Simulation summary

crystal, symmetry, system, experimental value, method, result
InGa2BSb4, R3m, -, -, GGA-PBEsol, Debye characteristic temperature from elastic data 248.7 K
L12 Ni3Fe, Pm-3m, +2.4% biaxial strain in the (001) plane, "unstrained Ni3Fe (Cu3Au type, Pm-3m): ordered moment = 2.97 μB (for Fe, ordered, neutron diffraction)", optB88-vdW, "density of states within about 0.2 eV of the Fermi energy 0.830 states/eV per atom; Fermi-surface average of vF 2.640 10⁵ m/s; spin polarisation in the vicinity of the Fermi level -63.54 %; maximum local spin moment 2.858 μ_B; strain energy per atom 9.171 meV/atom; average in-plane normal stress (+ tensile, − compressive) 5.088 GPa"